Q: What does r2SCAN meta-GGA give for intermetallic Y$_{4}$IrIn$_{3}$ (space group P4/mmm, #123)?
A: The shear modulus is 30.0 GPa, the Young's modulus is 79.0 GPa, the Poisson ratio is 0.32, the density is 7.44 g/cm³, the hydrostatic bulk modulus is 71.3 GPa and the universal anisotropy index is 1.7.

Q: What does r2SCAN meta-GGA give for the lithium gallium chromium selenide LiGaCr$_{4}$Se$_{8}$ (space group F$\bar{4}$3m, #216)?
A: The field gradient Vzz (Li) is 0.00 ×10²¹ V/m², the field gradient Vzz (Ga) is 0.00 ×10²¹ V/m², the field gradient Vzz (Cr) is -0.93 ×10²¹ V/m², the field gradient's asymmetry (Cr) is 0.00, the quadrupole coupling size (Cr) is 3.37 MHz and the highest NQR line (Cr) is 1.69 MHz.

Task: estimate the r2SCAN meta-GGA result for the holmium iridium germanide HoIrGe (space group Pnma, #62).
Answer: states at the Fermi level per eV per atom of its element (Ho 5d) 0.33, states at the Fermi level per eV per atom of its element (Ir 5d) 0.30, states at the Fermi level per eV per atom of its element (Ge 4s) 0.026 and states at the Fermi level per eV per atom of its element (Ge 4p) 0.20

Task: estimate the r2SCAN+rVV10 result for C$_{16}$H$_{14}$CuO$_{6}$ (space group P2$_{1}$/c, #14).
Answer: bulk over shear modulus 1.96, longitudinal sound speed 4.07 km/s, transverse sound speed 2.24 km/s, mean sound speed 2.50 km/s, Debye temperature 356 K and minimum lattice thermal conductivity 1.1 W/(m K)

Task: estimate the r2SCAN+rVV10 result for Ba$_{2}$N$_{2}$Se (space group C2/c, #15).
Answer: mean electron mass 1.10 m_e

Q: What does r2SCAN meta-GGA give for intermetallic Sc$_{3}$InGa$_{2}$ (space group P4/mmm, #123)?
A: The resistivity times mean free path along worst axis is 28.7 ×10⁻¹⁶ Ω m².

Q: What does r2SCAN+rVV10 give for the barium strontium europium chloride BaSr$_{2}$Eu$_{2}$Cl$_{10}$ (space group I4/mmm, #139)?
A: The mean Bader basin volume (Ba) is 25.6 Å³, the mean Bader basin volume (Sr) is 18.7 Å³, the mean Bader basin volume (Eu) is 20.5 Å³ and the mean Bader basin volume (Cl) is 31.4 Å³.

Task: estimate the r2SCAN meta-GGA result for the lanthanum iridium boride LaIr$_{2}$B$_{2}$ (space group Fddd, #70).
Answer: plasma frequency 3.68 eV, rms Fermi velocity 4.37 ×10⁵ m/s, resistivity times mean free path 17.4 ×10⁻¹⁶ Ω m², lowest plasma frequency 2.95 eV, highest plasma frequency 4.47 eV and resistivity times mean free path along best axis 12.6 ×10⁻¹⁶ Ω m²

Task: estimate the r2SCAN+rVV10 result for the potassium cerium scandium sulfide K$_{3}$Ce$_{2}$ScS$_{6}$ (space group C2/m, #12).
Answer: energy of formation -2.09 eV/atom

Q: What does r2SCAN meta-GGA give for Ba2Sc2O5 (space group Pbam)?
A: The electron mass (along c) is 0.74 m_e, the electron mass (along a) is 1.3 m_e and the electron mass (along b) is 1.9 m_e.

Q: What does r2SCAN+rVV10 give for C$_{7}$H$_{7}$NO$_{6}$Zn (space group C2/c, #15)?
A: The mean Bader basin volume (N) is 12.8 Å³, the mean Bader basin volume (H) is 3.1 Å³, the mean Bader basin volume (Zn) is 9.3 Å³, the mean Bader basin volume (C) is 8.1 Å³ and the mean Bader basin volume (O) is 16.1 Å³.

Task: estimate the r2SCAN meta-GGA result for LaZrSbO$_{6}$ (space group P312, #149).
Answer: elastic constant (C11) 256 GPa, elastic constant (C12) 129 GPa, elastic constant (C13) 94.1 GPa, elastic constant (C33) 150 GPa, elastic constant (C44) 57.1 GPa and elastic constant (C15) 19.0 GPa

Task: estimate the r2SCAN meta-GGA result for Mg2Pd3Si2 (space group R3m).
Answer: mean Bader charge (Mg) 1.62 e, mean Bader charge (Pd) -1.06 e and mean Bader charge (Si) -0.04 e

Task: estimate the r2SCAN meta-GGA result for Sc$_{2}$GeN (space group R$\bar{3}$m, #166).
Answer: elastic constant (C11) 241 GPa, elastic constant (C12) 68.4 GPa, elastic constant (C13) 76.8 GPa, elastic constant (C33) 245 GPa, elastic constant (C44) 83.5 GPa and elastic constant (C14) 23.4 GPa

Task: estimate the r2SCAN+U shifted to the HSE06 gap result for SrNi2F8 (space group C2).
Answer: refractive index at 589 nm (along b) 1.68, refractive index at 589 nm (at 12° from c) 1.76 and refractive index at 589 nm (at 30° from a) 1.84

Q: What does r2SCAN meta-GGA give for Y2CoIrZn (space group Imm2)?
A: The states at Fermi level with spin-orbit coupling is 0.41 per eV per atom and the cohesive energy with spin-orbit coupling is 4.65 eV/atom.

Q: What does HSE06 hybrid DFT give for the lithium yttrium protactinium selenide Li$_{2}$Y$_{2}$PaSe$_{6}$ (space group C2/m, #12)?
A: The calculated band gap is 1.79 eV.

Q: What does r2SCAN meta-GGA give for elpasolite LaNaCs₂F₆ (space group Fm-3m)?
A: The field gradient Vzz (Cs) is 0.00 ×10²¹ V/m², the field gradient Vzz (Na) is 0.00 ×10²¹ V/m², the field gradient Vzz (La) is 0.00 ×10²¹ V/m², the field gradient Vzz (F) is -0.20 ×10²¹ V/m² and the field gradient's asymmetry (F) is 0.00.

Task: estimate the r2SCAN meta-GGA result for the yttrium copper aluminum germanide YCu$_{2}$AlGe (space group I4mm, #107).
Answer: permittivity at 633 nm (ε1) -0.90 and permittivity at 633 nm (ε2) 14

Task: estimate the r2SCAN+rVV10 result for BiGa2AlSe6 (space group C2/c).
Answer: electrons per atom (filled shells, Al 3p) 1.7, electrons per atom (filled shells, Se 4p) 4.5 and band centre from the valence band top (filled shells, Se 4p) -2.17 eV

Task: estimate the r2SCAN meta-GGA result for HfTi$_{2}$NiCu$_{2}$Al$_{3}$ (space group Amm2, #38).
Answer: absorption of a small sphere in water (400 to 700 nm) 15 μm²/μm³ and absorption of a small sphere in water (700 to 1350 nm) 4.8 μm²/μm³

Q: What does r2SCAN+rVV10 give for the francium americium oxide Fr$_{4}$AmO$_{4}$ (space group C2/m, #12)?
A: The hole mass (along b) is 0.49 m_e.

Q: What does r2SCAN+rVV10 give for the rubidium neptunium plutonium sulfide Rb$_{2}$NpPu$_{2}$S$_{6}$ (space group C2/m, #12)?
A: The largest spin moment within a sphere is 4.69 μB.

Task: estimate the r2SCAN+U result for the uranium plutonium oxide UPu$_{4}$O$_{10}$ (space group I4/m, #87).
Answer: energy of formation -3.63 eV/atom

Task: estimate the r2SCAN+rVV10 result for CaCd5Cl12 (space group C2/m).
Answer: volume 25.1 Å³/atom

Q: What does r2SCAN meta-GGA give for intermetallic Ti$_{4}$Rh$_{5}$Al (space group P4/mmm, #123)?
A: The plasma frequency is 4.26 eV, the rms Fermi velocity is 3.15 ×10⁵ m/s, the resistivity times mean free path is 9.62 ×10⁻¹⁶ Ω m², the lowest plasma frequency is 3.93 eV, the highest plasma frequency is 4.86 eV and the resistivity times mean free path along best axis is 8.61 ×10⁻¹⁶ Ω m².

Q: What does r2SCAN+rVV10 give for C14H10Br2CuN4 (space group P21/c)?
A: The energy above hull is 308 meV/atom, the cohesive energy is 5.04 eV/atom and the density is 2.26 g/cm³.

Q: What does r2SCAN+rVV10 give for KPSe2S (space group Immm)?
A: The calculated least direct gap is 1.31 eV.

Q: What does r2SCAN+rVV10 give for C15H12N2O2 (space group Cc)?
A: The mean Bader charge (C) is 0.24 e, the mean Bader charge (H) is 0.11 e, the mean Bader charge (O) is -1.16 e and the mean Bader charge (N) is -1.28 e.

Task: estimate the r2SCAN meta-GGA result for the barium cadmium ruthenium oxide Ba$_{4}$CdRu$_{3}$O$_{12}$ (space group C2/m, #12).
Answer: energy above hull 10 meV/atom, cohesive energy 5.17 eV/atom and density 6.59 g/cm³

Q: What does r2SCAN meta-GGA give for the cesium thallium lanthanum fluoride CsTl$_{2}$LaF$_{6}$ (space group R3, #146)?
A: The mean Bader basin volume (Cs) is 37.0 Å³, the mean Bader basin volume (Tl) is 33.1 Å³, the mean Bader basin volume (La) is 20.3 Å³ and the mean Bader basin volume (F) is 18.2 Å³.

Task: estimate the r2SCAN meta-GGA result for SrPd2S4 (space group P21/m).
Answer: electrons per atom (filled shells, Pd 4d) 8.9, band centre from the valence band top (filled shells, Pd 4d) -2.51 eV, electrons per atom (filled shells, S 3p) 4.6 and band centre from the valence band top (filled shells, S 3p) -3.14 eV